When a nanosheet of La2PbI2 [P-3m1] (3 layers) is calculated with HSE06+D3(BJ), the VBM depth below vacuum is 4.59 eV.

We ran DFT (r2SCAN) on an As atom occupying a Se lattice site (site 1 of 2) in a sheet of ZrSe2I2 (1 in 12) and found that its VBM depth below vacuum is 5.58 eV.

We ran hybrid DFT (HSE06) on the (10-10) facet of Cd6SSe5 [P31m] (19.2 Å film) and found that its VBM depth below vacuum is 6.33 eV.

When the (010) facet of TlCdSb [Pnma] (7.4 Å film) is calculated with DFT (r2SCAN), the VBM depth below vacuum is 4.28 eV.

We ran DFT (LDA) on a nanosheet of Ge4SSe2Te [Pm] (3 layers) (remark: doubtful) and found that its VBM depth below vacuum is 4.73 eV.

When the (001) surface of TbAgTe2 [P-421m] (9.4 Å film) is calculated with DFT-PBEsol (remark: not the ground state), the VBM depth below vacuum is 4.96 eV.

We ran r²SCAN+rVV10 on a nanosheet of RhPoBr [C2/m] (2 layers) and found that its VBM depth below vacuum is 5.07 eV.

When a sheet of In4Se3S [P2/m] (1 layer) is calculated with rVV10 (remark: doubtful), the VBM depth below vacuum is 6.22 eV.

When the (010) surface of Sc2Zr2O7 [C2/m] (4.4 Å film) is calculated with optB88-vdW, the VBM depth below vacuum is 6.07 eV.

When the (001) facet of NiTi2O5 [Cmcm] (4.9 Å film) is calculated with r²SCAN+rVV10, the VBM depth below vacuum is 5.28 eV.

When the (11-20) surface of FrKCl2 [R-3m] (11.7 Å film) is calculated with PBEsol+SOC, the VBM depth below vacuum is 5.49 eV.

When the (11-20) facet of ZnInPS [R3m] (12.0 Å film) is calculated with DFT-PBEsol, the VBM depth below vacuum is 5.49 eV.

When the (100) facet of MgAg2GeO4 [I-4] (7.5 Å film) is calculated with DFT-PBEsol, the VBM depth below vacuum is 6.12 eV.

We ran DFT (r2SCAN) on the (100) facet of IrSbS [Pca21] (6.0 Å film) and found that its VBM depth below vacuum is 5.02 eV.

We ran HISS on the (110) facet of NaO2Cl [C2/c] (12.9 Å film) and found that its VBM depth below vacuum is 6.34 eV.

When the (11-20) facet of scandium monoantimonide [P63/mmc] (4.1 Å film) is calculated with DFT (r2SCAN), the VBM depth below vacuum is 5.82 eV.

We ran DFT (LDA) on the (10-11) facet of calcium zirconium trioxide [R-3] (9.2 Å film) and found that its VBM depth below vacuum is 5.52 eV.

When the (010) facet of Ge3O4 [Pbam] (20.9 Å film) is calculated with r²SCAN+rVV10, the VBM depth below vacuum is 5.82 eV.

When a (001)-oriented slab of ScSe2 (about 10 Å thick, with S for the outermost Se) is calculated with HSEsol, the VBM depth below vacuum is 6.10 eV.

When the (11-20) facet of wurtzite aluminium arsenide (10.0 Å film) is calculated with rSCAN, the VBM depth below vacuum is 5.77 eV. In the lab, AlAs (F-43m) shows an ionisation energy of 6 eV.

When the (100) facet of sodium carbodiimide [C2/m] (11.8 Å film) is calculated with DFT-PBEsol, the VBM depth below vacuum is 4.12 eV.

We ran HSE06+D3(BJ) on a nanosheet of SbSe [C2/m] (2 layers) and found that its VBM depth below vacuum is 4.94 eV.

We ran vdW-DF-C09 on a nanosheet of Hf3TiS2Se6 [C2] (1 layer) and found that its VBM depth below vacuum is 5.76 eV.

We ran HISS on the (11-20) surface of MgLu2TiO6 [R-3] (8.1 Å film) and found that its VBM depth below vacuum is 7.70 eV.

We ran DFT-PBEsol on a S atom occupying a Se lattice site in a sheet of chromium selenide bromide (1 in 12) and found that its VBM depth below vacuum is 5.69 eV.

When the (110) facet of CaPtAs [Pmc21] (11.7 Å film) is calculated with vdW-DF2, the VBM depth below vacuum is 3.79 eV.

We ran PBEsol+D3(BJ) on a nanosheet of Sb2STe2 (remark: doubtful) and found that its VBM depth below vacuum is 5.32 eV.

We ran DFT (r2SCAN) on a sheet of PdSeO3 and found that its VBM depth below vacuum is 5.12 eV.

We ran DFT-PBEsol on the (100) facet of Ba2PdPH [P21/m] (13.0 Å film) and found that its VBM depth below vacuum is 1.72 eV.

When the (0001) facet of rubidium hexachlorohafnate [R-3] (11.6 Å film) is calculated with DFT-PBEsol, the VBM depth below vacuum is 6.91 eV.

When the (001) facet of monoclinic europous iodide (7.7 Å film) is calculated with DFT-PBEsol, the VBM depth below vacuum is 3.65 eV.

When the (11-20) facet of MgCd4Te5 [R3m] (9.2 Å film) is calculated with PBEsol+D3, the VBM depth below vacuum is 5.37 eV.